## MgN2Ti in #166
r2SCAN with the gap of HSE06, with independent particles results
extinction coefficient k of the film at 633 nm: 0.00
n (film, λ = 633 nm): 3.25